Calculated properties

Q: What does HSE06 give for a complex of a Nb-for-Hf substitution and a S-for-O substitution in monoclinic HfO₂ (space group P2₁/c, #14) (q = 0, S = 1/2, 3-fold coordinated O site with a mean Hf–O distance of 2.08 Å, approximate C1 symmetry)?
A: The net spin on all the Hf atoms is 0.04 electrons, the net spin on all the Nb atoms is 0.75 electrons, the net spin on all the O atoms is 0.18 electrons and the net spin on all the S atoms is 0.03 electrons.

Q: What does LDA give for polar orthorhombic (Pca21) HfO2 with Sr on 6.25% of the cation sites and compensating vacancies on 3.12% of the O sites (clamped to the polar phase's (001) plane at +2% biaxial strain, in its own lowest orientation, one quasi-random Hf30Sr2O62 cell) (remark: not checked against measurements)?
A: The computed band gap (counting any defect levels) is 3.57 eV.

Q: What does rev-vdW-DF2 give for AlH2(dmap) adsorbed on Ni(111) (dmap: 1-dimethylamino-2-propoxide) (remark: this method missed its lab check on binding energies; some starts fell apart, so it may be short-lived)?
A: The harmonic free energy of adsorption at 10 Pa (200 °C) is -1.03 eV, the harmonic free energy of adsorption at 10 Pa (300 °C) is -0.75 eV and the harmonic free energy of adsorption at 10 Pa (400 °C) is -0.48 eV.

Task: estimate the ωB97M-V/SMD//B3LYP-D4 result for the intermediate in the aqueous oxidation of the Si-H bond of Si(OSiH3)2(SiH3)-H (a cluster model of silicon's native oxide) by H2O2 with F⁻ (3 further explicit waters, etchant at 1 mol/L, its parts already together, multistep oxidation; at this point: adduct).
Answer: Si-H Wiberg bond order (bond to the leaving group) 0.85, intrinsic atomic orbital charge on the central Si 1.22 e and intrinsic atomic orbital charge on the leaving H -0.21 e

Task: estimate the HSE06 result for a complex of a F-for-O substitution and a N-for-O substitution in monoclinic ZrO₂ (space group P2₁/c, #14) (charge +1, spin 1/2, on the O site with 3 Zr at a mean 2.09 Å and the O site with 3 Zr at a mean 2.09 Å, about C1 symmetry, nucleus: Zr with 5 O at 2.04 to 2.23 Å, 1 F at 2.20 Å and 1 N at 2.20 Å, 2.2 Å from the atom with the most spin) (remark: this charge is never the stable one; the isotropic part is numerically unsure by about 3 MHz; the isotropic part lacks core polarization).
Answer: isotropic ⁹¹Zr hyperfine coupling a 10.9 MHz

Task: estimate the HSE06 result for a N-for-O substitution in rutile GeO₂ (space group P4₂/mnm, #136) (overall spin moment 0 μB when the defect charge is +3, 1 μB when it is +2) (remark: it has rearranged away from the named sites; one charge is never the lowest (negative U); the same atoms are lower as another defect; a lower electronic state was found; from an extrapolated curve; such values missed their lab check).
Answer: relaxation energy (charge +2, from the geometry of charge +3) 5.06 eV

Q: What does r2SCAN-D4/SMD//B3LYP-D4 give for Si–C scission (cluster: Si(OSiH₃)(OH)₂-CH₃, model for: low-k SiCOH, etchant: aq. HF with H₃O⁺) (3 more waters included explicitly, 1 mol dm⁻³ etchant with its components already associated, proceeds associatively) (remark: this method missed its lab check)?
A: The Gibbs energy of the reactant complex relative to the separated reactants (25 °C) is 22.7 kJ/mol, the Gibbs energy of the first transition state relative to the separated reactants (Si-F forms and H transfer, 25 °C) is 51.2 kJ/mol, the Gibbs energy of the intermediate relative to the separated reactants (adduct, 25 °C) is 27.4 kJ/mol, the Gibbs energy of the second transition state relative to the separated reactants (Si-C breaks and 2 H transfers, 25 °C) is 147.0 kJ/mol and the Gibbs energy of the product complex relative to the separated reactants (25 °C) is -85.9 kJ/mol.

Q: What does r²SCAN give for vacancy-mediated migration of Pd in orthorhombic RhSi (space group Pnma, #62) (at a Rh lattice site with a paired Rh vacancy, cell axes ordered b < a < c) (remark: not checked against measurements; an upper bound; activation energies built on it missed their lab check)?
A: The migration barrier (along [010]) is 3.03 eV, the upper bound on the migration barrier (within the (001) plane) is 3.08 eV, the upper bound on the migration barrier (in all three dimensions) is 3.59 eV and the top of the highest hop in which the guest moves (above the lowest guest-vacancy pair) is 2.58 eV.